1. gamma-CuTi in P4/nmm: PBE density of states N(E) averaged over approximately EF ± 0.2 eV 0.617 states/eV per atom, average band velocity magnitude at EF 3.634 10⁵ m/s